Simulation summary

PBEsol run on tetragonal TaVMo2Mn2Ge2 in P-4m2, tetragonal, 2/2 superlattice finished: N(E) within ~0.4 eV of E_F = 0.829 states/eV per atom, spin polarization near the Fermi level = -30.20 %
WC run on trigonal Na2TiAlTe4 in P-3m1, trigonal, 1/1 superlattice finished: net magnetic moment μ = 0.1 μB per atom
optB88-vdW run on tetragonal Y4CdPdAg2 in P4/mmm, tetragonal, 1/1 superlattice (remark: doubtful: it includes the strain energy of another functional's geometry) finished: formation energy = -0.5 eV per atom
DD-PBE0 run on rhombohedral cesium cyanide (CsCN) in R3m, rhombohedral finished: strong-absorption onset (α = 10 μm⁻¹) = 9.573 eV, R at 589 nm = 4.235 %, n at 589 nm = 1.518, imaginary refractive index (589 nm) = 0.000, n at 193 nm = 1.618, imaginary refractive index (193 nm) = 0.000
PBEsol run on monoclinic ScInNb2O8 in P21, monoclinic, 2/2 superlattice finished: polycrystalline shear modulus in the Voigt-Reuss-Hill approximation = 66.71 GPa, polycrystalline Young's modulus (Hill) = 177.0 GPa, Voigt-Reuss-Hill Poisson ratio ν_VRH = 0.327, longitudinal sound velocity v_l (polycrystalline) = 6.841 km s⁻¹, shear sound speed (polycrystalline) = 3.472 km s⁻¹, Debye temperature from elastic constants = 508.3 K
PBEsol run on Ti2Fe3Pt3 in Pmmm (remark: doubtful) finished: N(E) within ~0.4 eV of E_F = 0.837 states/eV per atom, spin polarization near the Fermi level = -57.94 %, maximum local spin moment = 2.452 μ_B
SCAN+rVV10 run on Y2Pt4PbGe in P-3m1, 1 + 1 superlattice finished: N(E) within ~0.4 eV of E_F = 0.429 states/eV per atom
PBEsol run on rhombohedral cesium tin iodide (CsSnI3) in R3m, rhombohedral finished: formation energy = -1.1 eV per atom
PBEsol run on monoclinic Hf2CoSb in P21/m, monoclinic finished: N(E) within ~0.4 eV of E_F = 0.694 states/eV per atom
r2SCAN+D3(BJ)-ATM+SOC run on A15 trimolybdenum silicide finished: N(E) within ~0.4 eV of E_F = 0.458 states/eV per atom
HSE06 run on cubic Ni3Bi in Pm-3m, cubic finished: N(E) within ~0.4 eV of E_F = 0.550 states/eV per atom
PBEsol run on trigonal Zr3Ti3Sn2 in P-3m1, trigonal, 2/2 superlattice finished: N(E) within ~0.4 eV of E_F = 1.098 states/eV per atom
HSE06 run on trigonal Au3PdIn in P3m1, trigonal finished: N(E) within ~0.4 eV of E_F = 0.270 states/eV per atom
LDA run on orthorhombic Ga4Se4TeS in Imm2, orthorhombic, 1/1 superlattice (remark: doubtful: it includes the strain energy of another functional's geometry) finished: formation energy = -0.5 eV per atom
WC run on SrMg3Ag2 in P6/mmm (remark: doubtful: it includes the strain energy of another functional's geometry) finished: formation energy = -0.2 eV per atom
PET-OMat-S (machine-learned potential) run on orthorhombic Fe2CoAl2Ga2 in Fmmm, orthorhombic, 1/1 superlattice finished: polycrystalline shear modulus in the Voigt-Reuss-Hill approximation = 93.92 GPa, polycrystalline Young's modulus (Hill) = 232.3 GPa, max. Γ phonon freq. (computed cell) = 383.6 cm⁻¹, Voigt-Reuss-Hill Poisson ratio ν_VRH = 0.237, longitudinal sound velocity v_l (polycrystalline) = 6.452 km s⁻¹, shear sound speed (polycrystalline) = 3.789 km s⁻¹